Crystal; Space group; Method; Mean atomic volume [Å^3/atom]
Cs₂BaZn₄Ga₄Sb₈O₃₂; P2; r2SCAN; 13